Simulation summary

| Formula | Symmetry | Case | Functional | Remark | Result |
|---|---|---|---|---|---|
| Zr2PdAl3 | P63/mmc | (10-10) surface, 9.2 Å film | HSEsol+SOC | - | density of states within about 0.2 eV of the Fermi level 0.715 states/eV per atom |
| Ba3Sr | C2/m | - | DFT-r2SCAN | - | density of states within about 0.2 eV of the Fermi level 1.619 states/eV per atom |
| (001)-oriented NbWMo<sub>2</sub>C<sub>2</sub> surface | P2<sub>1</sub>, no. 4 | d<sub>slab</sub> = 18.2 Å | DFT-PBEsol | - | density of states within about 0.2 eV of the Fermi level 0.616 states/eV per atom |
| (100)-oriented ScNbSi surface | I4/mmm, no. 139 | d<sub>slab</sub> = 3.8 Å | DFT-PBEsol | doubtful | density of states within about 0.2 eV of the Fermi level 1.536 states/eV per atom |
| La<sub>2</sub>Pd<sub>2</sub>Te | P4/mbm, no. 127 | - | DFT-PBEsol | - | density of states within about 0.2 eV of the Fermi level 0.338 states/eV per atom |
| MgZrPd<sub>2</sub> | - | film with its surfaces parallel to the (110) planes, ~9 Å thick, outermost Mg replaced by Ga | DFT-HSE06 | doubtful | density of states within about 0.2 eV of the Fermi level 0.444 states/eV per atom |
| (100)-oriented LaCuIrGe<sub>2</sub> surface | I-4m2, no. 119 | d<sub>slab</sub> = 6.3 Å | rev-vdW-DF2 | - | density of states within about 0.2 eV of the Fermi level 0.464 states/eV per atom |
| NiAuSn3 | P21/c | (110) surface, 9.2 Å film | DFT-HSE06 | - | density of states within about 0.2 eV of the Fermi level 0.272 states/eV per atom |
| NiAlP | - | film with its surfaces parallel to the (110) planes, thickness ≈ 12 Å, indices referred to the ordered cell, Ga substituted for the outermost Al | DFT-r2SCAN | - | density of states within about 0.2 eV of the Fermi level 0.268 states/eV per atom |
| (11-20)-oriented VWTaC<sub>3</sub> surface | P3m1, no. 156 | d<sub>slab</sub> = 4.6 Å | DFT-PBEsol | - | density of states within about 0.2 eV of the Fermi level 0.617 states/eV per atom |
| (110)-oriented Sc<sub>2</sub>HfIn surface | P4/mmm, no. 123 | d<sub>slab</sub> = 9.2 Å | DFT-HSE06 | - | density of states within about 0.2 eV of the Fermi level 0.701 states/eV per atom |
| Au2Ga5 | C2/c | (001) surface, 4.9 Å film | DFT-PBEsol | doubtful | density of states within about 0.2 eV of the Fermi level 0.430 states/eV per atom |
| (010)-oriented MoCr surface | Cmmm, no. 65 | d<sub>slab</sub> = 6.4 Å | TASK | doubtful | density of states within about 0.2 eV of the Fermi level 0.692 states/eV per atom; spin polarisation near the Fermi level -43.32 %; largest spin moment on one atom 3.252 μB |
| Zr<sub>2</sub>Ta<sub>2</sub>MoC<sub>5</sub> | Imm2, no. 44 | - | vdW-DF3-opt1 | - | density of states within about 0.2 eV of the Fermi level 0.339 states/eV per atom |
| Mg<sub>5</sub>Sc<sub>3</sub> | I4/mmm, no. 139 | - | WC | - | density of states within about 0.2 eV of the Fermi level 0.925 states/eV per atom |
| Nb<sub>4</sub>VMn<sub>5</sub> | P4/mmm, no. 123 | - | DFT-r2SCAN | - | density of states within about 0.2 eV of the Fermi level 0.283 states/eV per atom |
| RuCu2Al6 | P-3m1 | (10-11) surface, 9.9 Å film | DFT-PBEsol | - | density of states within about 0.2 eV of the Fermi level 0.492 states/eV per atom |
| BaMgZnGa2 | I-4m2 | (100) surface, 4.5 Å film | v2-sregTM | - | density of states within about 0.2 eV of the Fermi level 0.505 states/eV per atom |
| (101)-oriented Ca<sub>4</sub>PtAu surface | P4/mmm, no. 123 | d<sub>slab</sub> = 8.1 Å | r2SCAN+D3(BJ) | - | density of states within about 0.2 eV of the Fermi level 0.429 states/eV per atom |
| PtAu4Ag | Cmc21 | (110) surface, 8.4 Å film | DFT (LDA) | doubtful | density of states within about 0.2 eV of the Fermi level 0.465 states/eV per atom |
| ZrNb<sub>2</sub>C<sub>2</sub> | - | film with its surfaces parallel to the (100) planes, thickness ≈ 10 Å, indices referred to the ordered cell, Si substituted for the outermost C | DFT-HSE06 | - | density of states within about 0.2 eV of the Fermi level 0.367 states/eV per atom |
| SrCd2Ge2 | I4/mmm | (100) surface, 8.9 Å film | DFT-r2SCAN | - | density of states within about 0.2 eV of the Fermi level 0.428 states/eV per atom |
| Ag2Cu7 | I4/mmm | - | r2SCAN+SOC | - | density of states within about 0.2 eV of the Fermi level 0.287 states/eV per atom |
| (10-10)-oriented TaWCo<sub>4</sub> surface | P-3m1, no. 164 | d<sub>slab</sub> = 4.0 Å | PBEsol+SOC | - | density of states within about 0.2 eV of the Fermi level 1.282 states/eV per atom; largest spin moment on one atom 0.910 μB; largest orbital moment on one atom, in size 0.050 μB |
| SmCu2Sn2 | P4/nmm | (100) surface, 4.4 Å film | DFT-PBEsol | - | density of states within about 0.2 eV of the Fermi level 2.527 states/eV per atom; spin polarisation near the Fermi level 70.19 %; largest spin moment on one atom 5.639 μB |
| Ca3WN3 | P63/m | (0001) surface, 5.0 Å film | DFT (LDA) | - | density of states within about 0.2 eV of the Fermi level 0.648 states/eV per atom |
| ZrCd3 | Pm-3m | - | optB86b-vdW | - | density of states within about 0.2 eV of the Fermi level 0.826 states/eV per atom; mean Fermi velocity 3.835 10⁵ m/s |
| RhPt<sub>2</sub>Bi<sub>4</sub> | C2/m, no. 12 | - | DFT-r2SCAN | - | density of states within about 0.2 eV of the Fermi level 0.469 states/eV per atom |
| (100)-oriented MoCoNi<sub>2</sub>Si<sub>5</sub> surface | Imm2, no. 44 | d<sub>slab</sub> = 7.6 Å | DFT-PBEsol | - | density of states within about 0.2 eV of the Fermi level 0.498 states/eV per atom |
| (001)-oriented Ca<sub>5</sub>Au<sub>2</sub> surface | C2/c, no. 15 | d<sub>slab</sub> = 11.4 Å | DFT-r2SCAN | - | density of states within about 0.2 eV of the Fermi level 0.757 states/eV per atom |
| (001)-oriented CrB-type SrGe surface | - | d<sub>slab</sub> = 6.2 Å | vdW-DF3-opt2 | - | density of states within about 0.2 eV of the Fermi level 1.092 states/eV per atom |
| CoPt8 | I4/mmm | (100) surface, 12.4 Å film | DFT-PBEsol | - | density of states within about 0.2 eV of the Fermi level 1.500 states/eV per atom; spin polarisation near the Fermi level -25.92 %; largest spin moment on one atom 2.143 μB |